| Formula | Space group | System | Theory | Remark | Result |
|---|---|---|---|---|---|
| TiCoGe | P31m | Cd substituting for Ti, 1 in 9 | WC | - | density of states N(E) averaged over approximately E_F ± 0.4 eV 0.795 states/eV per atom; total magnetic moment per cell 0.011 μB; largest atomic spin magnetic moment 0.006 μB |
| Hf3Zr3C4N2 | No. 164 | neutral Hf vacancy defect (Vac_Hf) (next to 6 C), 36-atom cell | r2SCAN | - | density of states N(E) averaged over approximately E_F ± 0.4 eV 0.158 states/eV per atom |
| HfCoZn | No. 11 | - | PBEsol | - | density of states N(E) averaged over approximately E_F ± 0.4 eV 0.565 states/eV per atom |
| Ag3Cu7 | R-3m | Mg substituting for Ag (next to 9 Ag and 3 Cu), 16.7% Mg | r2SCAN+SOC | - | density of states N(E) averaged over approximately E_F ± 0.4 eV 0.282 states/eV per atom |
| TiFe2Al | P4/mmm | neutral Fe vacancy, 32-atom cell | r2SCAN | doubtful: the cells may be in different spin or electronic states, so their differences needn't come from the stated change | density of states N(E) averaged over approximately E_F ± 0.4 eV 0.589 states/eV per atom; near-E_F spin polarization -38.76 %; total magnetic moment per cell 10.5 μB; largest atomic spin magnetic moment 2.084 μB |
| Ti2SiN | No. 166 | - | HSE06 | - | density of states N(E) averaged over approximately E_F ± 0.4 eV 0.545 states/eV per atom |
| Ta2RhC | No. 166 | - | r2SCAN | - | density of states N(E) averaged over approximately E_F ± 0.4 eV 0.504 states/eV per atom |
| MgMn6Sn6 | P6/mmm | Si substituting for Sn (site 1 of 3), 16.7% Si | r2SCAN | - | density of states N(E) averaged over approximately E_F ± 0.4 eV 0.486 states/eV per atom; near-E_F spin polarization -15.02 %; largest atomic spin magnetic moment 2.662 μB |
| MgPt7 | No. 225 | Fe substituting for Pt (Fe_Pt) (next to 12 Pt), 14.3% Fe | TM | - | density of states N(E) averaged over approximately E_F ± 0.4 eV 0.812 states/eV per atom; near-E_F spin polarization -8.36 %; total magnetic moment per cell 4.359 μB; largest atomic spin magnetic moment 3.322 μB |
| Mo3ReS6Te2 | No. 25 | - | rVV10 | - | density of states N(E) averaged over approximately E_F ± 0.4 eV 0.304 states/eV per atom; G_H 29.66 GPa; Hill-averaged Young's modulus 73.81 GPa; VRH Poisson's ratio 0.244 |
| HfZrGa6 | No. 123 | - | PBEsol | - | density of states N(E) averaged over approximately E_F ± 0.4 eV 0.390 states/eV per atom |
| Ti5V7 | No. 164 | Ta substituting for Ti (Ta_Ti) (next to 6 V), 1 in 15 | PBEsol | - | density of states N(E) averaged over approximately E_F ± 0.4 eV 1.768 states/eV per atom |